La2MoN3 (space group Immm) by r²SCAN, from the optical spectrum -> plasma frequency of the Drude term 3.46 eV